| Crystal | Space group | Case | Theory | Remark | Result |
|---|---|---|---|---|---|
| Al<sub>2</sub>Ti | Cmmm, orthorhombic | defect pair of an interstitial O atom and an Al vacancy (O<sub>i</sub>–V<sub>Al</sub>), vacant Al 2d site, with b the longer of the a and b axes | DFT (PBEsol) | not checked against measurements | formation energy above that of the most favorable O site, at the Al-rich extreme where the formation energy of a native defect falls to zero 1.35 eV; formation energy above that of the most favorable O site, at the Ti-rich extreme where the formation energy of a native defect falls to zero 0.62 eV; formation energy above that of the most favorable O site, for chemical potentials at the middle of their allowed range 0.98 eV |
| HfN | Fm-3m | Sn migration by the vacancy mechanism, on Hf's site, paired with a vacancy of Hf | optB86b-vdW on r²SCAN geometries | not checked against measurements; activation energies built on it missed their lab check | activation energy for migration in three dimensions 3.96 eV; maximum saddle-point energy of the dopant-moving jumps, with the lowest dopant–vacancy pair as zero 1.41 eV |
| amorphous GeSe | - | reaction Ge-Ge + NH3 → Ge-NH2 + H-Ge of one molecule with one Ge-Ge bond, at one 2.47 Å bond picked as typical, with the attacked Ge bonded to 2 Se and 2 Ge, and the leaving Ge to 2 Se and 2 Ge at angles of 91°, 102° and 151° to the bond, with the molecule beside it, before it reacts | r²SCAN+rVV10 | a learned potential made the glass | distance between the attacked and leaving Ge atoms 2.49 Å; Ge–N_mol distance at the attacked Ge 2.16 Å; distance between the N of the molecule and the transferred H 1.03 Å; leaving Ge–transferred H separation 3.00 Å |
| amorphous mixed oxide of indium, gallium and zinc in the atomic proportions 3:1:1 | - | O atom (bonded to 2 In, 1 Ga and 1 Zn; 2.76 Å from the defect) at interstitial H (charge -1; as H on metal; nearest metals Zn at 1.7 Å, In at 1.8 Å, Zn at 2.8 Å, Ga at 3.1 Å and In at 3.2 Å) | DFT (r2SCAN) | such values missed their lab check; a learned potential made the glass; usually not the lowest form at this charge | ¹⁷O quadrupole coupling constant (C_Q) 2.51 MHz; EFG asymmetry parameter η 0.72 |
| rutile tin(IV) oxide | - | substitutional Cr on the Sn site (Cr<sub>Sn</sub>), charge +1, spin 1/2, about D2h symmetry, nucleus: Sn with 6 O at 2.04 to 2.12 Å, 3.17 Å from the atom with the most spin, mean of 2 alike | DD-PBE0 on HSE06 geometries | the ground state is unsure; the isotropic part lacks core polarization | Fermi contact term of the ¹¹⁹Sn hyperfine interaction -373 MHz; anisotropic ¹¹⁹Sn hyperfine coupling constant b (A∥ = a + 2b) -11.2 MHz |
| interstitial H near the SiO<sub>2</sub>/4H-SiC interfaces on both polar faces (model 3) | - | 3.1 Å into a-SiO<sub>2</sub> from interface 1 (Si-face 4H-SiC(0001)/SiO<sub>2</sub>), coordinated by 1 O in charge state +1, by 1 Si in charge state -1 | hybrid DFT (HSE06) | one site in one model; a metastable level; its rebonding leaves an atom further out short of a bond; the defect moves or rebonds away from this site; its depth differs with its charge; this method missed its lab check | ε(+1/0) − E<sub>VBM</sub>, 4H-SiC 2.19 eV; +1/0 charge-transition level with respect to the 4H-SiC CBM, positive below it 0.95 eV; (+1/0) charge transition level above the a-SiO<sub>2</sub> VBM 4.80 eV; E<sub>C</sub> − E<sub>t</sub> (+1/0, a-SiO<sub>2</sub>) 2.67 eV |
| Si<sub>2</sub>H<sub>6</sub> adsorbate on the Si-terminated (111) surface of CoSi<sub>2</sub> precovered with 3.4 C₂H₅C₅H₄ per nm² | - | 1.49 nm² surface supercell | RPBE//rev-vdW-DF2 | the same calculation in rev-vdW-DF2 missed its lab check on clean surfaces; the layer has a lower arrangement that the search missed | energy of adsorption (negative = exothermic) 0.26 eV |
| trinickel silicide (Ni<sub>3</sub>Si) | Pm-3m, cubic | substitutional Hf on the Ni site (Hf<sub>Ni</sub>), chemical potentials bounded by the elemental phases or spontaneous vacancy formation, competing compounds not considered | RPBE on r²SCAN geometries | not checked against measurements | solution energy of Hf under Ni-rich conditions, relative to bulk Hf 0.59 eV; solution energy of Hf under Si-rich conditions, relative to bulk Hf 0.02 eV |
| bond scission in HCOOH* to give HCO* and OH* on Mo(110) with a pre-existing (CH<sub>3</sub>)<sub>3</sub>CN adlayer of density 2.9 nm⁻² | - | 1.75 nm² surface supercell | rev-vdW-DF2 | this method missed its lab check on clean surfaces' barriers | forward barrier E<sub>a</sub>,fwd, referenced to the adsorbed reactant 0.33 eV; reverse barrier referenced to the products adsorbed separately 1.79 eV |
| amorphous HfO<sub>2</sub> film on amorphous SiO<sub>2</sub> | - | added O atom (bonded to 2 O at 1.43 to 1.44 Å with an angle of 104°; 5.4 Å into the amorphous HfO2 from the interface) at interstitial O (charge +2; 5.4 Å into the amorphous HfO2 from the interface) in a stack | HSE06 ΔSCF | atoms' shifts narrowly missed their lab check; one small model of the interface; includes a wider rearrangement of the stack | O 1s core-electron binding energy shift (ΔCEBE), zeroed at the interior average of the amorphous HfO<sub>2</sub> film without the defect 4.90 eV |
| gas-phase dissociative ionization e⁻ + Ta(NtBu)(NMe2) → Ta(NtBu) + NMe2⁺ (rearranged) + 2 e⁻ | - | - | r²SCAN-D4//ωB97X-D3(BJ) | not checked against measurements | 0 K thermochemical limit for the reaction 9.74 eV |
| monoclinic hafnium(IV) oxide | - | defect pair of substitutional Ti on the Hf site and an interstitial N atom (Ti<sub>Hf</sub>–N<sub>i</sub>), charge +2, spin 1/2, about C1 symmetry, nucleus: O with 1 N at 1.36 Å, 1 Ti at 2.22 Å and 2 Hf at 2.29 to 2.40 Å, 1.36 Å from the atom with the most spin | hybrid DFT (HSE06) | - | ¹⁷O hyperfine coupling (A<sub>xx</sub> + A<sub>yy</sub> + A<sub>zz</sub>)/3 -14.8 MHz; anisotropic ¹⁷O hyperfine coupling constant b (A∥ = a + 2b) -22.3 MHz; oxygen-17 quadrupole coupling constant (QCC) -11.6 MHz; EFG asymmetry parameter η 0.40; ∫(ρ↑ − ρ↓) dV over the atom's Voronoi cell 0.115 electrons; s-projected spin magnetization within the atom's PAW sphere 0.002 electrons |
| tungsten thermal ALD on the W(110) surface by alternating W(CH<sub>3</sub>)<sub>6</sub> and H<sub>2</sub>O pulses | - | doses: 10 Pa for 2 s then 100 Pa for 10 s, with 5 s purges | a mean-field microkinetic model on rev-vdW-DF2 (worse than guessing on published processes) | this model missed its lab check; the model has no sink for the precursor's carbon, so any that stays limits growth; saturation is unsure, as dense layers rebuild the surface; self-limited growth, with solid WC favoured | net number of W atoms deposited per unit area per cycle at 300 °C 0.17 atoms/nm² |
| N substituting for Si near the interface between SiO<sub>2</sub> and Si(001) | - | Δz = 1.4 Å into Si from interface 2, site with coordination 4 (all Si) | DFT (r2SCAN) | one site in one model; the same calculation in HSE06 missed its lab check | effective U for charge state 0 0.77 eV |
| Ge(110) surface with all other sites capped by H | - | band of the Ge-H stretch of GeH bonded to three Ge (one mode per cell) beside the reacting site before the step PH3(g) → PH2* + H* (at two bonded surface atoms (bare Ge and bare Ge)), 1.4 nm² supercell | r²SCAN+rVV10 | - | harm. freq. 2020 cm-1; anharmonic vibrational frequency in the Morse approximation 1939 cm-1; harmonic freq. (deuterated, H → D) 1438 cm-1 |
| magnesium monoxide (MgO) | - | substitutional Zr on the Mg site (Zr<sub>Mg</sub>), total spin moment of 0 μB in the +2 charge state and 1 μB in the +1 charge state | DD-r²SCAN | such values missed their lab check | photon energy of vertical emission on electron capture at charge +2, if radiative 1.31 eV; vertical photoionization energy for electron emission from charge state +1 4.03 eV; classical (Franck-Condon) emission energy for radiative hole capture at charge +1 4.60 eV; E<sub>abs</sub> for hole photoemission to the valence band from q = +2 (vertical) 7.32 eV |